Computed values

We ran r²SCAN+U on CrAsO4 [I41md, #109] and found that its shear modulus is 122 GPa and its E-modulus is 309 GPa.

When LaIr4PbB4 [F222, #22] is calculated with r²SCAN, the shear modulus is 55 GPa and the E-modulus is 151 GPa.

When ScIr3B2 [P6/mmm, #191] is calculated with r²SCAN, the shear modulus is 150.1 GPa and the E-modulus is 380 GPa.

We ran r²SCAN on RbAgF3 [I4/mcm, #140] and found that its shear modulus is 17 GPa and its E-modulus is 46 GPa.

We ran r²SCAN on LaLuSe2 [R-3m, #166] and found that its shear modulus is 40 GPa and its E-modulus is 103 GPa.

We ran r²SCAN on Au4Ti5N4 [P-3m1] and found that its shear modulus is 76.9 GPa and its E-modulus is 204 GPa.

We ran r²SCAN on ThFe2P2 [I4/mmm, #139] and found that its shear modulus is 90 GPa and its E-modulus is 217 GPa.

We ran r²SCAN on NiAs-type CuSn and found that its shear modulus is 42 GPa and its E-modulus is 109 GPa.

When MoRuP [P-62m, #189] is calculated with r²SCAN, the shear modulus is 121 GPa and the E-modulus is 315 GPa.

We ran r²SCAN on La3Tl [Pm-3m, #221] and found that its shear modulus is 22.1 GPa and its E-modulus is 55 GPa.

When Li2HgO2 [R-3m, #166] is calculated with r²SCAN, the shear modulus is 22 GPa and the E-modulus is 60 GPa.

When Ta [Im-3m, #229] is calculated with GGA-PBE, the shear modulus is 65 GPa and the E-modulus is 175 GPa. Measurements on it find a shear modulus of 69.2 GPa (bcc) and a Young's modulus of 188 GPa (bcc).

When Ta4W3Ge [I4/mcm, #140] is calculated with r²SCAN, the shear modulus is 109 GPa and the E-modulus is 284 GPa.

When Ca2AlSbO6 [P21/c, #14] is calculated with r²SCAN, the shear modulus is 106.1 GPa and the E-modulus is 267 GPa.

When SrCaGa3Al [P3m1, #156] is calculated with r²SCAN, the shear modulus is 35 GPa and the E-modulus is 84 GPa.

We ran GGA-PBE on GdSi [Pnma, #62] and found that its shear modulus is 60 GPa and its E-modulus is 146 GPa.